Calculated properties

HSE06 gives ordered Zr0.75Ti0.25Se2 in No. 166 a calculated energy band gap of 0.59 eV.

r2SCAN+rVV10 predicts that InSn2Se4 in No. 122 has an electric field gradient Vzz at In of 13.6 ×10²¹ V/m², an In-site field-gradient asymmetry parameter of 0.00, an absolute value of the nuclear quadrupole coupling constant of indium of 254 MHz, a highest nuclear quadrupole resonance frequency of indium of 42.3 MHz, an electric field gradient Vzz at Sn of 2.10 ×10²¹ V/m² and a Sn-site field-gradient asymmetry parameter of 0.95.

r2SCAN+rVV10 predicts that Pb6Se5S in No. 12 has a centroid of the occupied S 3p PDOS (E_VBM = 0) of -2.70 eV.

r2SCAN gives Y4PdPSe2 in No. 10 a L* (CIELAB colour) of 59, an a* coordinate in CIELAB color space of -9, a CIELAB b* of -10 and a C* (CIELAB color) of 13.

r2SCAN + spin-orbit coupling gives Zr4CoGe in No. 124 a magnetic anisotropy energy density of -0.65 MJ/m³ and an E_MAE of -0.47 meV per magnetic atom.

r2SCAN predicts that Ag2Au5Al in No. 55 has a formation energy per atom of -0.15 eV atom⁻¹.

r2SCAN predicts that Ca4Pd5As5 in No. 63 has a formation energy per atom of -0.98 eV atom⁻¹.

r2SCAN+rVV10 gives Sb2SeSI2 in No. 6 an electric field gradient Vzz at Se of 15.1 ×10²¹ V/m², a Se-site field-gradient asymmetry parameter of 0.53, an electric field gradient Vzz at S of -7.60 ×10²¹ V/m², a S-site field-gradient asymmetry parameter of 0.91, an absolute value of the nuclear quadrupole coupling constant of sulfur of 12.8 MHz and a highest nuclear quadrupole resonance frequency of sulfur of 7.20 MHz.

r2SCAN gives Ba2PtGe in No. 11 a Ge 4p PDOS per atom integrated over occupied states of 3.8 and an occupied Ge 4p band centre relative to EF of -2.01 eV.

r2SCAN predicts that NaPdPb in No. 69 has a ⟨V_Bader⟩(Na) of 10.3 Å^3, a ⟨V_Bader⟩(Pd) of 24.8 Å^3 and a ⟨V_Bader⟩(Pb) of 31.9 Å^3.

r2SCAN predicts that Y3O3Te in No. 148 has an Y–O nearest-neighbor distance of 2.27 Å and an Y–Te nearest-neighbor distance of 3.12 Å.

r2SCAN shifted to the HSE06 gap predicts that trilead diarsenate in No. 14 has a long-wavelength refractive index of 2.06, a high-frequency dielectric constant of 4.24, an optical constant n at 589 nm of 2.11, a Δn (long-wavelength limit) of 0.045, a birefringence Δn at 589 nm of 0.049 and an Abbe number (νd) of 27. As measured, it has a refractive index of 2.14 (at 589 nm).

r2SCAN predicts that Nb4GeB2P in No. 187 has a volume-normalised absorption cross-section of a small spherical particle in water over 400–700 nm of 12 μm²/μm³ and a volume-normalised absorption cross-section of a small spherical particle in water over 700–1350 nm of 4.1 μm²/μm³.

r2SCAN gives Sc2CuIn3 in No. 25 a ⟨V_Bader⟩(Sc) of 13.4 Å^3, a ⟨V_Bader⟩(Cu) of 19.4 Å^3 and a ⟨V_Bader⟩(In) of 26.5 Å^3.

r2SCAN predicts that Ba2Mg5Ag3 in No. 72 has a ⟨V_Bader⟩(Ba) of 31.0 Å^3, a ⟨V_Bader⟩(Mg) of 16.9 Å^3 and a ⟨V_Bader⟩(Ag) of 44.7 Å^3.

r2SCAN predicts that Ba2Pd4Al3 in Cmce has a worst-axis resistivity scaling figure of merit ρ0 × λ of 32.4 ×10⁻¹⁶ Ω m².